Computed values

Compound	Symmetry	Case	Method	Remark	Result
3C-SiC(001)-2x1, H-covered except at the site	-	reaction N2(g) → N2* (addition to dangling bonds; one N atom bonds to each site) at the two atoms of one dimer (bare Si and bare Si), 1.52 nm² surface cell	rev-vdW-DF2//r²SCAN+rVV10	not checked against measurements	reaction energy from separated reactants to product 0.47 eV
β-Si3N4	P63/m	interstitial Ir, charge +2, spin 1/2, about Ci symmetry	DD-PBE0 on HSE06 geometries	-	combined contribution of all iridium atoms to the net spin magnetisation 0.74 electrons; combined contribution of all nitrogen atoms to the net spin magnetisation 0.26 electrons; combined contribution of all silicon atoms to the net spin magnetisation 0.00 electrons
amorphous Ga-Zn mixed oxide with a molar Ga-to-Zn ratio of 1:1	-	Ga atom (bonded to 4 O at 1.81 to 1.89 Å), defect-free, melt-quenched sample 8	r²SCAN with semicore states	such values missed their lab check; a learned potential made the glass	⁷¹Ga quadrupole coupling C_Q (eQV_zz/h) 16.3 MHz
amorphous In-Ga mixed oxide with a molar In-to-Ga ratio of 2:1	-	In atom (with a share of the trapped electrons; neighbours O at 2.13, 2.19 and 2.40 Å; nearest metal In at 3.12 Å; 4.07 Å from the defect) at an O vacancy holding one H (charge -1; as H on metal; the missing O was bonded to 4 In; nearest metals In at 2.0 Å, In at 2.2 Å, In at 2.4 Å, In at 2.6 Å and Ga at 3.4 Å)	r²SCAN ΔSCF	not checked against measurements; a learned potential made the glass; it may ionize in a larger cell; metals trap two of the electrons, and in HSE06 such forms are almost never as stable as charge +1; includes a lasting rearrangement of the glass; without the cell's charged background, about 0.2 eV higher per unit of positive charge	In 3d XPS binding energy shift vs. the mean over In atoms in the defect-free film -0.66 eV
rutile-phase TiO$_{2}$ containing 1 B in place of Ti and 1 F in place of O per 16 formula units	-	lowest-energy arrangement identified, unstressed, P1, a ≤ b in the ideal rutile setting, single-domain constant-strain response at 0 K	LDA	the same calculation in r2SCAN+rVV10 missed its lab check; the rutile cell can't hold a distortion that may lower it; the cell is polar, so this may be a frozen ferroelectric's response; undoped rutile TiO2 comes out much too soft	dielectric constant along c between fields of ±1 MV/cm 137; induced polarization P$_{ind}$ at E = 1 MV/cm (along c, stiffer polarity) 11.96 μC/cm²; W$_{st}$ at 1 MV/cm (along c, stiffer sense) 5.79 J/cm³; P$_{ind}$ (1 MV/cm, c axis, softer polarity) 12.18 μC/cm²; stored energy density W at E = 1 MV/cm (E ∥ c, softer sense) 5.90 J/cm³
Al vacancy close to the Si$_{3}$N$_{4}$/Al$_{0.25}$Ga$_{0.75}$N interface for the two polar orientations of Al$_{0.25}$Ga$_{0.75}$N	-	distance into Al$_{0.25}$Ga$_{0.75}$N from interface 1 of 3.2 Å, interface 1 being the metal-polar (0001) face of Al$_{0.25}$Ga$_{0.75}$N against Si$_{3}$N$_{4}$, neighbours 4 N	r2SCAN	one site in one model; the defect moves or rebonds away from this site; the same calculation in HSE06 missed its lab check	trap energy E$_{T}$ − E$_{V}$ for the 0/-1 transition, with respect to the Al$_{0.25}$Ga$_{0.75}$N valence band 0.97 eV; trap energy E$_{T}$ − E$_{V}$ for the -1/-2 transition, with respect to the Al$_{0.25}$Ga$_{0.75}$N valence band 1.36 eV
cubic Cu	#225	P atom adsorption on the (111) surface, step-bound P* with 1 Cu_edge, 1 Cu_terrace and 2 Cu_foot as bonded neighbors, 1 P* per 7.6 Å of close-packed B step (triangular microfacet), unreconstructed vicinal (332), 11.7 Å terraces	PBEsol	not checked against measurements; on a coarse k-mesh; may be a saddle	site energy referenced to the most favourable position at the step 0.46 eV
hydrogen interstitial (H_i) in amorphous Sn-Zn oxide with Sn:Zn = 2:1	-	+1 charge state, OH with O bonded to Sn×2 (2.02/2.09 Å), d(H···O) = 1.58 Å to the next O	r2SCAN	a learned potential made the glass; this method's wavenumbers just missed their lab check	ω(O-H), harmonic stretch 2955 cm⁻¹; O-H bond length 1.002 Å; Bader net charge on hydrogen 0.63 e
Si,Ce co-doped antipolar orthorhombic Pbca ZrO$_{2}$ with 6.25% Si and 6.25% Ce on the cation sites	-	stress-free, Zr$_{28}$Si$_{2}$Ce$_{2}$O$_{64}$ SQS supercell, one configuration	r²SCAN+rVV10	not checked against measurements	energy relative to the polar orthorhombic Pca2_1 phase 3.7 meV per formula unit
α-cristobalite SiO2(101) with 4.9 single silanols per nm²	-	band of the rock of CH3 bonded to N (mixed with the antisymmetric N-C stretch of CH3 bonded to N; bend of OH bonded to Si; the 3rd highest in wavenumber of 3 such; one mode per cell) at the reacting site before the step O-Mo(NMe2)3* → O-MoH(NMe2)2* + MeN=CH2 (earlier: Mo(NMe2)4 binds at O-H and loses NMe2 as HNMe2), 1.6 nm² cell	rev-vdW-DF2	such values missed their lab check in r2SCAN+rVV10	ω$_{harm}$ 994 cm⁻¹
gas-phase reaction GaHF$_{2}$ + H$_{2}$ → GaH$_{2}$F + HF	-	-	ωB97M-V//ωB97X-D3(BJ)	this method missed its lab check on activation energies	enthalpy of activation at 298 K (singlet pathway, from separated reactants) 102.2 kJ/mol
SiH$_{3}$Cl adsorbed on the C$_{6}$H$_{6}$-precovered, Si-terminated C54-TiSi$_{2}$(111) surface (1.7 C$_{6}$H$_{6}$/nm²)	-	surface cell area 1.82 nm²	rev-vdW-DF2	a pose with a barely broken bond is lower; an adsorbed state may be short-lived	shortest bond from adsorbate Si to surface Si 2.74 Å; shortest interfacial Si–Ti bond, adsorbate Si to surface Ti 2.77 Å; shortest interfacial H–Ti bond, adsorbate H to surface Ti 1.82 Å; longest Si-H bond length in the adsorbate 1.65 Å; d(Si–Cl) in the adsorbate 2.15 Å
O-site F in amorphous Ga-Zn mixed oxide ([Ga]:[Zn] = 2:1)	-	at an O site with original bond lengths of 1.84 and 1.88 Å (Ga–O) and 1.96 Å (Zn–O)	r2SCAN	a learned potential made the glass; not checked against measurements; one site in one model; includes a lasting rearrangement of the glass	Fermi level, counted upwards from the conduction band minimum, at which the ion takes two electrons and parts into a neutral O vacancy and a distant ion (charge +1) 0.59 eV
fluorine substituting for oxygen in amorphous InGaZnO$_{4}$	-	fluoride-type F with nearest neighbors Ga and Zn at 1.85 and 2.02 Å, defect in the +1 state	r2SCAN	a learned potential made the glass	ω$_{max}$ of the defect (harmonic, host fixed) 470 cm⁻¹; AIM charge q(F) of that atom -0.77 e
interstitial In in amorphous Ta$_{4}$N	-	relaxation started from the biggest holes in the network, averaged over sites	RPBE on r²SCAN geometries	not checked against measurements; a learned potential made the glass	solution energy relative to bulk In 0.85 eV
O interstitial near the HfSiO$_{4}$–Si(001) interface	-	0.5 Å into the Si from interface 2, the lower (001) face of Si against HfSiO4, bonded to 2 Si at charge 0	HSE06	one site in one model; shallow levels aren't counted	stable charge state throughout the Si band gap 0.00 e
wurtzite GaN with Cr on 8.33% of the cation sites	-	stress-free, one quasi-random Ga44Cr4N48 cell	r²SCAN+rVV10	-	ECN(Ga) 4.0; mean bond length at Ga sites 1.945 Å; ECN(Cr) 4.0; mean bond length at Cr sites 1.961 Å; ECN(N) 4.0; mean bond length at N sites 1.946 Å
gas-phase ion-pair formation e⁻ + TaCl4(Me-amd) → TaCl4⁺ + Me-amd⁻ + e⁻	-	Me-amd: N,N'-dimethylacetamidinato	ωB97M-V//ωB97X-D3(BJ)	not checked against measurements	thermochemical threshold at 0 K 9.57 eV
amorphous In-Ga mixed oxide with a molar In-to-Ga ratio of 1:1	-	In atom (neighbours O at 2.04, 2.10, 2.10, 2.21, 2.30 and 2.32 Å; nearest metal Ga at 2.85 Å; 3.93 Å from the defect) at an O vacancy (charge +2; the missing O was bonded to 1 In and 2 Ga; nearest metals Ga at 1.7 Å, Ga at 1.8 Å, In at 2.1 Å, Ga at 2.9 Å and Ga at 3.2 Å)	HSE06 ΔSCF on r²SCAN geometries	not checked against measurements; a learned potential made the glass; includes a lasting rearrangement of the glass; without the cell's charged background, about 0.2 eV higher per unit of positive charge	In 3d XPS binding energy shift vs. the mean over In atoms in the defect-free film -0.08 eV
zinc-blende CdTe	F-43m	Na on Cd's site next to interstitial H, charge 0, C3v symmetry, atom: the defect's H, with 1 Te as neighbours	r2SCAN	-	single-atom spring constant k$_{max}$ along the stiffest direction with all other atoms clamped 16.0 eV/Å²; on-site IFC (intermediate axis, other atoms fixed) 0.53 eV/Å²; on-site IFC (softest axis, other atoms fixed) 0.52 eV/Å²; decrease in harmonic zero-point energy on replacing hydrogen with deuterium 51 meV
amorphous Ti$_{36}$Al$_{24}$O$_{40}$ (a-Ti$_{36}$Al$_{24}$O$_{40}$)	-	liquid-quenched	PBEsol	its elements have begun to separate, so it may depend on the cell's size; not fully relaxed; a learned potential made the glass	electronic DOS N(ε$_{F}$) per atom 0.50 states/(eV atom)
gaseous Sn(iPr)(NMe2)3	-	name: tris(dimethylamido)(isopropyl)tin	G0W0@ωB97X-D3(BJ)//ωB97X-D3(BJ)	not checked against measurements	vertical ionization energy from occupied level 20 (counted from the HOMO, degenerate levels as one) 20.2 eV; vertical ionization energy from occupied level 21 (counted from the HOMO, degenerate levels as one) 22.5 eV; vertical ionization energy from occupied level 22 (counted from the HOMO, degenerate levels as one) 24.8 eV; vertical ionization energy from occupied level 23 (counted from the HOMO, degenerate levels as one) 27.0 eV
bond scission H$_{2}$O* → OH* + H* on Mo(110) bearing 1.1 coadsorbed toluene per nm²	-	surface cell area 1.75 nm²	RPBE//rev-vdW-DF2	the clean surface's cell may differ in width	E$_{TS}$(covered) − E$_{TS}$(clean), both relative to the gas phase 0.11 eV
F⁻ attack on the Si-N bond of SiF$_{2}$-NH in the SiF$_{2}$NH(SiH$_{2}$NH) ring, a silicon nitride cluster model, in water	-	1 M etchant, 3 more waters treated explicitly, associative channel	ωB97M-V/SMD//B3LYP-D4	this method missed its lab check; ωB97M-V's Si-N barriers are far below those from measured etch rates	Gibbs free energy barrier at 25 °C (largest rise from the reactants or any preceding minimum) 31.5 kJ/mol; base-10 logarithm of the per-bond Eyring rate in s⁻¹ at 25 °C and an etchant concentration of 1 mol L⁻¹ 7.3; log k$_{2}$ (Eyring, per bond, k$_{2}$ in M⁻¹ s⁻¹, 25 °C, infinite dilution) 7.3